Simulation summary

hexagonal ordered Mg0.5Zn1.5Cu [P63/mmc]; r2SCAN meta-GGA; real part of the dielectric function at 633 nm -17; ε″(633 nm) 19
orthorhombic ordered Hf0.3Zr0.7 [Immm]; r2SCAN meta-GGA; real part of the dielectric function at 633 nm -1.6; ε″(633 nm) 23
cubic HfNbAl4 [F-43m]; r2SCAN meta-GGA; real part of the dielectric function at 633 nm 6.9; ε″(633 nm) 28
CoRu3As8 [P2/m]; r2SCAN meta-GGA; real part of the dielectric function at 633 nm 21; ε″(633 nm) 11
Sr3Pt2P4 [C2/m]; r2SCAN meta-GGA; real part of the dielectric function at 633 nm 7.5; ε″(633 nm) 9.2
tetragonal Hf2ZrNbN [P4/mmm]; r2SCAN meta-GGA; real part of the dielectric function at 633 nm -2.4; ε″(633 nm) 20
rhombohedral SrAgAuZn [R3m]; r2SCAN meta-GGA; real part of the dielectric function at 633 nm -12; ε″(633 nm) 6.7
Mg3Ir5B2 [P4/mbm]; r2SCAN meta-GGA; real part of the dielectric function at 633 nm -2.6; ε″(633 nm) 11
PtCu4Au3 [I4/mmm]; r2SCAN meta-GGA; real part of the dielectric function at 633 nm -11; ε″(633 nm) 14
orthorhombic YHfIr [Pnma]; r2SCAN meta-GGA; real part of the dielectric function at 633 nm 4.4; ε″(633 nm) 17
tetragonal Co3Pt [I4/mmm]; r2SCAN meta-GGA; real part of the dielectric function at 633 nm -9.6; ε″(633 nm) 25
rhombohedral Mg4AgAu3 [R-3m]; r2SCAN meta-GGA; real part of the dielectric function at 633 nm -30; ε″(633 nm) 15
tetragonal La3Cu2In [P4/mmm]; r2SCAN meta-GGA; real part of the dielectric function at 633 nm -0.75; ε″(633 nm) 18
monoclinic Sr2Cu4Zn5 [C2/m]; r2SCAN meta-GGA; real part of the dielectric function at 633 nm -16; ε″(633 nm) 12
hexagonal CaZrSe3 [P63/mmc]; r2SCAN+rVV10; real part of the dielectric function at 633 nm 11; ε″(633 nm) 6.4
tetragonal Mg2Ni2RhZn5 [P4/mbm]; r2SCAN meta-GGA; real part of the dielectric function at 633 nm -0.95; ε″(633 nm) 17